Computed values

Within DFT (r2SCAN), the Y5Te (110) surface in P4/mmm (8.0 Å thick) is found to have a specific surface energy of 0.89 J/m².

the SrMg2Bi2 (110) surface in C2/m (9.0 Å thick) was studied in hybrid DFT (HSE06), where its CBM depth below vacuum equals 3.43 eV.